Calculated properties

Ca3Pd6Sn5 (space group Pmmn, no. 59)
functional: r2SCAN
mean Ca Bader volume: 13.9 Å^3
mean Pd Bader volume: 22.5 Å^3
mean Sn Bader volume: 23.3 Å^3

Li3GdAs2 (space group P-3m1)
functional: r2SCAN
mean Li Bader volume: 3.6 Å^3
mean Gd Bader volume: 18.4 Å^3
mean As Bader volume: 38.7 Å^3

HfZrFeNi (space group F-43m, no. 216)
functional: r2SCAN
mean Hf Bader volume: 14.7 Å^3
mean Zr Bader volume: 14.1 Å^3
mean Fe Bader volume: 18.0 Å^3
mean Ni Bader volume: 17.7 Å^3

WAlGe (space group Fdd2, no. 43)
functional: r2SCAN
mean W Bader volume: 20.9 Å^3
mean Al Bader volume: 6.4 Å^3
mean Ge Bader volume: 17.4 Å^3

CsKAs2P (space group Fmmm, no. 69)
functional: r2SCAN+rVV10
mean Cs Bader volume: 41.0 Å^3
mean K Bader volume: 21.9 Å^3
mean As Bader volume: 35.9 Å^3
mean P Bader volume: 33.3 Å^3

Mg2IrPt (space group P4/mmm, no. 123)
functional: r2SCAN
mean Mg Bader volume: 4.9 Å^3
mean Ir Bader volume: 25.5 Å^3
mean Pt Bader volume: 24.8 Å^3

Y2NiRu3 (space group R-3m, no. 166)
functional: r2SCAN
mean Y Bader volume: 14.3 Å^3
mean Ni Bader volume: 15.1 Å^3
mean Ru Bader volume: 19.4 Å^3

Sc2Hf2Zr3 (space group C2/m, no. 12)
functional: r2SCAN
mean Sc Bader volume: 14.9 Å^3
mean Hf Bader volume: 27.7 Å^3
mean Zr Bader volume: 25.4 Å^3

NH4InCl3 (space group P1, no. 1)
functional: r2SCAN+rVV10
mean N Bader volume: 15.7 Å^3
mean H Bader volume: 3.0 Å^3
mean In Bader volume: 22.8 Å^3
mean Cl Bader volume: 32.1 Å^3

Sr2PtGa3 (space group Fmmm)
functional: r2SCAN
mean Sr Bader volume: 20.1 Å^3
mean Pt Bader volume: 32.7 Å^3
mean Ga Bader volume: 25.9 Å^3

BiZnO3 (space group P-1, no. 2)
functional: r2SCAN
mean Bi Bader volume: 15.4 Å^3
mean Zn Bader volume: 9.2 Å^3
mean O Bader volume: 12.5 Å^3

copper(II) hydroxyfluoride (space group P21/c, no. 14)
functional: r2SCAN+U+rVV10
mean Cu Bader volume: 9.4 Å^3
mean O Bader volume: 13.3 Å^3
mean H Bader volume: 1.5 Å^3
mean F Bader volume: 14.3 Å^3